Computed values

| Crystal | System | Method | Remark | Equilibrium trap charge state with E_F at E_v of Si [e] | Charge state of lowest formation energy at the Si conduction band minimum [e] |
|---|---|---|---|---|---|
| near-interface V_O in a HfO2/SiO2/Si(001) heterostructure | a-HfO2, 0.1 Å from interface 3 = 2nd SiO2/HfO2 interface, 2×Hf, 1×Si bonded | HISS | one site in one model; shallow levels aren't counted; a lower structure may be missing | 2 | 0.00 |